ZrS2 [P6_3mc, No. 186], uniaxially strained by +3% along [11-20], zero transverse strain by r2SCAN+D3(BJ) → lowest optical phonon at the zone centre (negative if imaginary) 21.78 cm⁻¹
Ru2TaSb [P4/mmm, No. 123] by PET-MAD-S 1.6 (machine-learned potential) → lowest optical phonon at the zone centre (negative if imaginary) -97.93 cm⁻¹
AlSrF6 [Fm-3m, No. 225], under biaxial strain of +2.4% in the (001) plane by r2SCAN → lowest optical phonon at the zone centre (negative if imaginary) 49.18 cm⁻¹
TaSn2Se4Te2 [C2/m, No. 12], under biaxial strain of -1% in the (001) plane by rVV10 → lowest optical phonon at the zone centre (negative if imaginary) -79.00 cm⁻¹
ordered CaSe0.25Te0.75 [Cmmm, No. 65] by WC → lowest optical phonon at the zone centre (negative if imaginary) 58.14 cm⁻¹
Cu7Au [Fm-3m, No. 225] by PET-OMat-S (machine-learned potential) → lowest optical phonon at the zone centre (negative if imaginary) 80.44 cm⁻¹
orthorhombic PtGe, under biaxial strain of +0.75% in the (100) plane by SevenNet-0 (machine-learned potential) → lowest optical phonon at the zone centre (negative if imaginary) 13.07 cm⁻¹
VHfC [Fmmm, No. 69] by HSE06 → lowest optical phonon at the zone centre (negative if imaginary) 41.81 cm⁻¹
Ga2Al4N3As3 [Cm], -0.8% uniaxial strain along [100] by PBEsol → lowest optical phonon at the zone centre (negative if imaginary) 43.42 cm⁻¹
GaCuPdHf [F-43m, No. 216] by MACE-MPA-0 (machine-learned potential) → lowest optical phonon at the zone centre (negative if imaginary) 107.0 cm⁻¹
LiK2As [R3m, No. 160] by PBEsol → lowest optical phonon at the zone centre (negative if imaginary) 101.6 cm⁻¹
AuCuPd2V6 [Amm2, No. 38] by PBEsol → lowest optical phonon at the zone centre (negative if imaginary) 77.34 cm⁻¹